crystal  system  method  remark  CLS of Zr 3d5/2 relative to Zr coordinated to 4 N in Zr(NMe2)4 vapour [eV]
4H-SiC(0001) surface whose top silicon atoms each carry one chemisorbed OH  Zr atom (bonded to 4 N, and to O of the surface) of intact adsorbed Zr(NMe2)4, coverage 1.02 per nm²  HSE06 ΔSCF on r²SCAN+rVV10 geometries  not checked against measurements; an idealized termination; at best metastable, as a reacted form is lower; less sure for a transition metal in a compound  0.13